We ran r2SCAN on a Ga atom (bonded to 4 O; 3.88 Å from the defect) at an O vacancy (charge 0; the missing O was bonded to 2 In, 1 Ga and 1 Zn; nearest metals In at 1.7 Å, In at 1.9 Å, Zn at 2.6 Å, Ga at 3.2 Å and Ga at 3.3 Å) in a-In–Ga–Zn–O with cation ratio In:Ga:Zn = 5:1:3 (remark: not checked against measurements; a learned potential made the glass; with the core hole its sign may differ) and found that its initial-state Ga 1s binding-energy shift (relative to its element's mean in the defect-free film) is 0.12 eV and its initial-state Ga 1s binding-energy shift (relative to the same atom without the defect) is 0.01 eV.
When a Ga atom (bonded to 4 O; to 5 O without the defect; 2.10 Å from the defect) at an O vacancy (charge 0; the missing O was bonded to 3 Ga; nearest metals Ga at 2.1 Å, Ga at 2.1 Å, Ga at 2.3 Å, Ga at 3.0 Å and Ga at 3.2 Å) in a-Ga2O3 is calculated with r2SCAN (remark: not checked against measurements; a learned potential made the glass; with the core hole its sign may differ), the initial-state Ga 1s binding-energy shift (relative to its element's mean in the defect-free film) is 0.19 eV and the initial-state Ga 1s binding-energy shift (relative to the same atom without the defect) is 0.44 eV.
We ran r2SCAN on a Ga atom (bonded to 4 O; 3.09 Å from the defect) at interstitial H (charge -1; as a hydroxyl; nearest metals In at 2.6 Å, In at 2.6 Å, In at 2.6 Å, Ga at 2.7 Å and Zn at 2.9 Å) in a-In–Ga–Zn–O with cation ratio In:Ga:Zn = 5:1:6 (remark: not checked against measurements; a learned potential made the glass; it may ionize in a larger cell; metals trap two of the electrons, and in HSE06 such forms are almost never as stable as charge +1; includes a lasting rearrangement of the glass; without the cell's charged background, about 0.2 eV higher per unit of positive charge; with the core hole its sign may differ) and found that its initial-state Ga 1s binding-energy shift (relative to its element's mean in the defect-free film) is 0.44 eV and its initial-state Ga 1s binding-energy shift (relative to the same atom without the defect) is 0.40 eV.
We ran r2SCAN on a Ga atom (bonded to 5 O; 3.49 Å from the defect) at interstitial H (charge -1; as H on metal; nearest metals Zn at 1.7 Å, Ga at 1.7 Å, Zn at 2.8 Å, Ga at 3.1 Å and Ga at 3.1 Å) in amorphous Ga-Zn-O with Ga:Zn = 5:1 (remark: not checked against measurements; a learned potential made the glass; usually not the lowest form at this charge; without the cell's charged background, about 0.2 eV higher per unit of positive charge; with the core hole its sign may differ) and found that its initial-state Ga 1s binding-energy shift (relative to its element's mean in the defect-free film) is -0.26 eV and its initial-state Ga 1s binding-energy shift (relative to the same atom without the defect) is -0.31 eV.
When a Ga atom (neighbours O at 1.80, 1.82, 1.85 and 1.98 Å; nearest metal Ga at 2.72 Å; 2.71 Å from the defect) at an O vacancy (charge +2; the missing O was bonded to 2 Ga and 1 Zn; nearest metals Ga at 2.7 Å, Ga at 3.2 Å, Ga at 3.3 Å, Zn at 3.4 Å and Ga at 3.5 Å) in amorphous Ga-Zn oxide (Ga:Zn = 1:1) is calculated with r2SCAN (remark: not checked against measurements; a learned potential made the glass; includes a lasting rearrangement of the glass; without the cell's charged background, about 0.2 eV higher per unit of positive charge; with the core hole its sign may differ), the initial-state Ga 1s binding-energy shift (relative to its element's mean in the defect-free film) is 0.61 eV and the initial-state Ga 1s binding-energy shift (relative to the same atom without the defect) is 0.36 eV.
When a Ga atom (bonded to 4 O; 3.50 Å from the defect) at an O vacancy (charge +2; the missing O was bonded to 1 In and 2 Zn; nearest metals Zn at 2.0 Å, In at 2.0 Å, Zn at 2.1 Å, Ga at 3.5 Å and In at 3.7 Å) in amorphous In-Ga-Zn oxide (In:Ga:Zn = 1:2:1) is calculated with r2SCAN (remark: not checked against measurements; a learned potential made the glass; includes a lasting rearrangement of the glass; without the cell's charged background, about 0.2 eV higher per unit of positive charge; with the core hole its sign may differ), the initial-state Ga 1s binding-energy shift (relative to its element's mean in the defect-free film) is 0.60 eV and the initial-state Ga 1s binding-energy shift (relative to the same atom without the defect) is 0.11 eV.
When a Ga atom (bonded to 4 O; 2.70 Å from the defect) at interstitial H (charge -1; as H on metal; nearest metals Zn at 1.7 Å, Ga at 1.7 Å, Ga at 2.7 Å, Zn at 2.8 Å and Zn at 3.1 Å) in amorphous Ga-Zn oxide (Ga:Zn = 1:2) is calculated with r2SCAN (remark: not checked against measurements; a learned potential made the glass; usually not the lowest form at this charge; without the cell's charged background, about 0.2 eV higher per unit of positive charge; with the core hole its sign may differ), the initial-state Ga 1s binding-energy shift (relative to its element's mean in the defect-free film) is 0.20 eV and the initial-state Ga 1s binding-energy shift (relative to the same atom without the defect) is -0.08 eV.
When a Ga atom (bonded to 5 O; 3.93 Å from the defect) (the higher in shift of 2 such) at an O vacancy holding one H (charge +1; as H on metal; the missing O was bonded to 2 Ga and 1 Zn; nearest metals Ga at 1.7 Å, Ga at 1.7 Å, Zn at 2.6 Å, Ga at 3.5 Å and Zn at 3.5 Å) in a-In–Ga–Zn–O with cation ratio In:Ga:Zn = 2:3:1 is calculated with r2SCAN (remark: not checked against measurements; a learned potential made the glass; includes a lasting rearrangement of the glass; without the cell's charged background, about 0.2 eV higher per unit of positive charge; with the core hole its sign may differ), the initial-state Ga 1s binding-energy shift (relative to its element's mean in the defect-free film) is -0.22 eV and the initial-state Ga 1s binding-energy shift (relative to the same atom without the defect) is 0.20 eV.
We ran r2SCAN on a Ga atom (bonded to 4 O; 2.66 Å from the defect) at interstitial H (charge -1; as a hydroxyl; nearest metals Zn at 2.4 Å, Ga at 2.4 Å, Ga at 2.5 Å, Ga at 2.7 Å and In at 2.9 Å) in a-In–Ga–Zn–O with cation ratio In:Ga:Zn = 3:2:1 (remark: not checked against measurements; a learned potential made the glass; metals trap two of the electrons, and in HSE06 such forms are almost never as stable as charge +1; includes a lasting rearrangement of the glass; without the cell's charged background, about 0.2 eV higher per unit of positive charge; with the core hole its sign may differ) and found that its initial-state Ga 1s binding-energy shift (relative to its element's mean in the defect-free film) is -0.25 eV and its initial-state Ga 1s binding-energy shift (relative to the same atom without the defect) is -0.01 eV.
We ran r2SCAN on a Ga atom (bonded to 5 O; to 4 O without the defect; 2.72 Å from the defect) at interstitial H (charge -1; as a hydroxyl; nearest metals Ga at 2.5 Å, Zn at 2.6 Å, Ga at 2.7 Å, Zn at 2.7 Å and Zn at 2.9 Å) in amorphous Ga-Zn-O with Ga:Zn = 2:1 (remark: not checked against measurements; a learned potential made the glass; metals trap two of the electrons; includes a lasting rearrangement of the glass; without the cell's charged background, about 0.2 eV higher per unit of positive charge; with the core hole its sign may differ) and found that its initial-state Ga 1s binding-energy shift (relative to its element's mean in the defect-free film) is -0.04 eV and its initial-state Ga 1s binding-energy shift (relative to the same atom without the defect) is -0.34 eV.
We ran r2SCAN on a Ga atom (bonded to 4 O; to 5 O without the defect; 2.32 Å from the defect) at an O vacancy holding one H (charge +1; as H on metal; the missing O was bonded to 1 Ga and 3 Zn; nearest metals Zn at 2.0 Å, Zn at 2.2 Å, Ga at 2.3 Å, Zn at 2.7 Å and Zn at 3.3 Å) in a-In–Ga–Zn–O with cation ratio In:Ga:Zn = 2:1:2 (remark: not checked against measurements; a learned potential made the glass; without the cell's charged background, about 0.2 eV higher per unit of positive charge; with the core hole its sign may differ) and found that its initial-state Ga 1s binding-energy shift (relative to its element's mean in the defect-free film) is 0.40 eV and its initial-state Ga 1s binding-energy shift (relative to the same atom without the defect) is 0.51 eV.
When a Ga atom (bonded to 5 O; 3.10 Å from the defect) at an O vacancy holding two H (charge 0; as two H on metals; the missing O was bonded to 2 Ga and 2 Zn; nearest metals Zn at 1.9 Å, Ga at 2.0 Å, Ga at 2.1 Å, Zn at 2.4 Å and Zn at 3.4 Å) in a-In–Ga–Zn–O with cation ratio In:Ga:Zn = 1:3:2 is calculated with r2SCAN (remark: not checked against measurements; a learned potential made the glass; with the core hole its sign may differ), the initial-state Ga 1s binding-energy shift (relative to its element's mean in the defect-free film) is 0.10 eV and the initial-state Ga 1s binding-energy shift (relative to the same atom without the defect) is 0.09 eV.
When a Ga atom (bonded to 4 O; 3.95 Å from the defect) at an O vacancy (charge +2; the missing O was bonded to 2 In and 2 Ga; nearest metals Ga at 1.7 Å, Ga at 2.2 Å, In at 2.5 Å, In at 2.9 Å and Ga at 3.1 Å) in amorphous In-Ga-O with In:Ga = 1:5 is calculated with r2SCAN (remark: not checked against measurements; a learned potential made the glass; includes a lasting rearrangement of the glass; without the cell's charged background, about 0.2 eV higher per unit of positive charge; with the core hole its sign may differ), the initial-state Ga 1s binding-energy shift (relative to its element's mean in the defect-free film) is -0.02 eV and the initial-state Ga 1s binding-energy shift (relative to the same atom without the defect) is -0.50 eV.
We ran r2SCAN on a Ga atom (neighbours O at 1.84, 1.85 and 1.88 Å; H at 1.52 Å; nearest metal In at 2.94 Å; 1.52 Å from the defect) at an O vacancy with one H 3.7 Å away (charge -1; as H on metal; the missing O was bonded to 2 Ga and 1 Zn; the metals nearest to the vacant site are Zn at 1.4 Å, In at 1.9 Å, Zn at 2.3 Å, Ga at 3.0 Å and Zn at 3.3 Å) in a-In–Ga–Zn–O with cation ratio In:Ga:Zn = 1:1:2 (remark: not checked against measurements; a learned potential made the glass; metals trap two of the electrons, and in HSE06 such forms are almost never as stable as charge +1; without the cell's charged background, about 0.2 eV higher per unit of positive charge; with the core hole its sign may differ) and found that its initial-state Ga 1s binding-energy shift (relative to its element's mean in the defect-free film) is 0.27 eV and its initial-state Ga 1s binding-energy shift (relative to the same atom without the defect) is 0.23 eV.
When a Ga atom (bonded to 4 O; 3.93 Å from the defect) at an O vacancy (charge 0; the missing O was bonded to 3 Ga; nearest metals Ga at 1.4 Å, Ga at 1.7 Å, Ga at 2.4 Å, Ga at 3.5 Å and In at 3.6 Å) in a-In–Ga–Zn–O with cation ratio In:Ga:Zn = 1:4:1 is calculated with r2SCAN (remark: not checked against measurements; a learned potential made the glass; with the core hole its sign may differ), the initial-state Ga 1s binding-energy shift (relative to its element's mean in the defect-free film) is 0.27 eV and the initial-state Ga 1s binding-energy shift (relative to the same atom without the defect) is 0.17 eV.
We ran r2SCAN on a Ga atom (bonded to 4 O; to 5 O without the defect; 3.25 Å from the defect) at an O vacancy (charge 0; the missing O was bonded to 1 In and 3 Ga; nearest metals Ga at 1.6 Å, Ga at 1.7 Å, Ga at 2.3 Å, In at 2.7 Å and Ga at 3.2 Å) in amorphous In-Ga-O with In:Ga = 1:2 (remark: not checked against measurements; a learned potential made the glass; with the core hole its sign may differ) and found that its initial-state Ga 1s binding-energy shift (relative to its element's mean in the defect-free film) is -0.06 eV and its initial-state Ga 1s binding-energy shift (relative to the same atom without the defect) is -0.12 eV.